Computed values

## atomic H overlayer on RuAl(110) with mixed Al/Ru termination, 10.5 H atoms per nm²
rev-vdW-DF2 results
remark: this method missed its lab check on pure metals
average adsorption energy per hydrogen atom relative to ½ H₂(g), exothermic adsorption negative: -0.66 eV